Calculated properties

crystal; case; functional; remark; first vertical ionization energy [eV]; adiabatic ionization energy [eV]; electron affinity (adiabatic, anion in loosely held pieces) [eV]; anion vertical detachment energy (anion consists of loosely bound fragments) [eV]
gaseous SiCl2(NH3); name: amminedichlorosilicon; CCSD(T)//ωB97X-D3(BJ); not checked against measurements; 8.62; 7.79; 0.57; 1.68